First-principles data

low-density a-InGaZnO4 (ρ = 4.75 g/cm³), O atom (bonded to 1 In, 1 Ga and 1 Zn; 2.54 Å from the defect) at interstitial H (charge -1; as a hydroxyl; nearest metals Zn at 2.3 Å, Ga at 2.3 Å, In at 2.6 Å, In at 2.8 Å and In at 2.8 Å) by HSE06 on r2SCAN geometries (remark: such values missed their lab check; a learned potential made the glass; it may ionize in a larger cell; metals trap two of the electrons, and in HSE06 such forms are almost never as stable as charge +1; includes a lasting rearrangement of the glass) => quadrupole coupling C_Q of ¹⁷O 5.24 MHz